DFT results

According to SevenNet-0 (machine-learned potential), Ni2Pt3PdFe2 (space group Cmmm, No. 65) (remark: without LO-TO splitting) has a highest optical phonon frequency at Γ of 202 cm⁻¹.

According to LDA, Sn3S2Te (space group P-3m1, No. 164) (at the lattice parameters of Pb3S2Te) (remark: without LO-TO splitting) has a highest optical phonon frequency at Γ of 207 cm⁻¹.

At the PET-MAD-S 1.6 (machine-learned potential) level, Al3ScB2N6 (space group Cm, No. 8) (remark: without LO-TO splitting) shows a highest optical phonon frequency at Γ of 1287 cm⁻¹.

According to PBE, ZrAgS2 (space group R3m, No. 160) (remark: without LO-TO splitting) has a highest optical phonon frequency at Γ of 306 cm⁻¹.